{"formula": "pristine Al(111) after an uptake of 29.0 H atoms nm⁻²", "case": "recoil ejection of Al from the surface, kick along the outward normal to the Al atom, which has 6 Al-H and 1 Al-Al bonds to the surface and lies 1.93 Å below the highest atom, 0.83 nm² cell at 0 K, one trajectory after a recoil of 6.317 eV, the departing fragment being the kicked atoms with any ligands that hung on them, less any that have broken away", "xc": "r2SCAN molecular dynamics", "vertical rise of the escaping fragment at 87.12 fs [Å]": 3.52, "vertical rise of the escaping fragment at 118.08 fs [Å]": 4.01, "vertical rise of the escaping fragment at 161.26 fs [Å]": 4.51}
{"formula": "polar o-ZrO2 co-doped on the cation sublattice with Ba (6.25%) and Nb (12.5%)", "case": "stress-free, single Zr26Nb4Ba2O64 special quasirandom structure, collective polarization reversal through the Pbcm intermediate with oxygen crossing the cation planes", "xc": "r2SCAN", "remark": "not checked against measurements", "switching barrier Eb [meV per formula unit]": 83.1, "energy of the switched state referenced to the as-built state, dopants staying on the same sites [meV per formula unit]": 0.8, "half the switched polarization along c [μC/cm²]": 66.2}
{"formula": "amorphous mixed oxide of indium, gallium and zinc in the atomic proportions 5:1:3", "case": "Zn atom (bonded to 4 O; 2.80 Å from the defect) at an O vacancy holding one H (charge +1; as H on metal; the missing O was bonded to 2 In and 2 Zn; nearest metals In at 1.9 Å, Zn at 2.0 Å, Zn at 2.4 Å, In at 2.6 Å and Ga at 3.5 Å)", "xc": "HSE06 on r2SCAN geometries", "remark": "such values missed their lab check; a learned potential made the glass", "nuclear quadrupole coupling constant C_Q of ⁶⁷Zn [MHz]": 25.1}
{"formula": "gas-phase ion-pair formation e⁻ + BMe2(SiMe3) → BMe2⁺ + SiMe3⁻ + e⁻", "xc": "PBE0-D3(BJ)//ωB97X-D3(BJ)", "remark": "not checked against measurements", "reaction threshold energy from thermochemistry at 0 K [eV]": 8.84}
{"formula": "amorphous oxide of Ga and Zn in the atomic ratio 1:1", "case": "H atom (neighbours Ga at 1.56 Å (which has 3 O); nearest O at 2.40 and 2.72 Å) at an O vacancy with one H 3.2 Å away (charge 0; as H on metal; the missing O was bonded to 2 Ga and 1 Zn; the metals nearest to the vacant site are Ga at 1.6 Å, Zn at 1.7 Å, Zn at 2.6 Å, Ga at 3.1 Å and Ga at 3.2 Å)", "xc": "r2SCAN", "remark": "not checked against measurements; a learned potential made the glass; this form is never the stable one in HSE06", "Fermi contact term of the ¹H hyperfine interaction [MHz]": 57, "¹H hyperfine coupling tensor principal component (smallest in magnitude) [MHz]": 54.6, "second-strongest principal hyperfine coupling to the hydrogen-1 nucleus [MHz]": 55.2, "¹H A-tensor principal value (largest by absolute value) [MHz]": 61.4}
{"formula": "Ru", "sg": "P63/mmc", "case": "solute W on the (0001) surface, unreconstructed, with the A step (close-packed, with a square microfacet), on the vicinal (01-19) surface with terraces 10.5 Å wide on average, between A and B steps in turn, one W per 8.1 Å of step, with W as an adatom on the terrace, in an fcc hollow", "xc": "PBEsol", "Δz above the unrelaxed top layer of the terrace [Å]": 1.68, "minimum W-Ru distance [Å]": 2.33}
{"formula": "vacant O site near the interface of orthorhombic-phase HfO2(100) on amorphous Al2O3", "case": "layer: amorphous Al2O3, distance from interface 2: 5.1 Å, bonded atoms: 3 Al", "xc": "HSE06", "remark": "one site in one model", "spin-only total magnetic moment of the supercell, charge state 0 [Bohr magnetons]": 0.00, "d(Al–Al), shortest across the vacancy in the 0 charge state [Å]": 2.78}
{"formula": "a-InGaZnO4", "case": "Ga atom (bonded to 4 O; 3.10 Å from the defect) at an O vacancy holding one H (charge -1; as H on metal; the missing O was bonded to 1 In, 1 Ga and 1 Zn; nearest metals Zn at 1.7 Å, In at 1.9 Å, Ga at 2.3 Å, Ga at 2.6 Å and Ga at 3.1 Å)", "xc": "r2SCAN", "remark": "such values missed their lab check; a learned potential made the glass; it may ionize in a larger cell; metals trap two of the electrons, and in HSE06 such forms are almost never as stable as charge +1", "⁷¹Ga NMR quadrupolar coupling parameter C_Q [MHz]": -13.2, "asymmetry parameter of the nuclear quadrupole interaction": 0.40}
{"formula": "alpha-quartz SiO2", "case": "Sn_Si–N_O complex, lowest formation energy configuration for each q", "xc": "DD-r2SCAN", "remark": "not checked against measurements", "relaxation volume in charge state 0 [Å³]": 16.8}
{"formula": "the aqueous cleavage of the Si-N bond of Si(CH3)2(NH2)-NHSiH3 (a cluster model of SiCN) by HF with H3PO4", "case": "3 further explicit waters, etchant at 1 mol/L, its parts already together, associative path", "xc": "r2SCAN-D4/SMD//B3LYP-D4", "remark": "this method missed its lab check; ωB97M-V's Si-N barriers are far below those from measured etch rates", "activation free energy at 25 °C (largest rise from the reactants or any earlier minimum) [kJ/mol]": 32.4, "log10 of the reaction rate per bond in 1/s from the Eyring equation at 25 °C with the preassociated etchant complex at 1 M": 7.1}
{"formula": "the aqueous reaction HF + AlCl2(PH2)(H2O) → PH3 + AlFCl2(H2O)", "case": "undissociated molecules at 1 mol/L in pure water, no explicit solvent", "xc": "LC-ωPBE-D3(BJ)/SMD//B3LYP-D4", "remark": "checked against only a few measurements; the continuum hydrates HF too weakly", "reaction free energy at 25 °C [kJ/mol]": -132.8}
{"formula": "amorphous oxide of In and Zn in the atomic ratio 1:1", "case": "O atom (bonded to 2 In and 2 Zn; 3.25 Å from the defect) at interstitial H (charge -1; as a hydroxyl; nearest metals Zn at 2.4 Å, Zn at 2.5 Å, Zn at 2.8 Å, Zn at 2.8 Å and Zn at 2.8 Å)", "xc": "LAK on r2SCAN geometries", "remark": "such values missed their lab check; a learned potential made the glass; it may ionize in a larger cell; metals trap two of the electrons, and in HSE06 such forms are almost never as stable as charge +1", "nuclear quadrupole coupling constant C_Q of ¹⁷O [MHz]": 2.39}